DFT results

MgY3O (space group Pm-3m) by PET-OMat, Reuss's bound at 300 K, on a structure that the potential relaxed and DFT didn't => Reuss-averaged bulk modulus B_R at room temperature (ML potential) 62.9 GPa
NbNa3S4 (space group I-43m) by r2SCAN+D3 => density 2.74 g/cm³, formation energy with respect to competing phases 30 meV/atom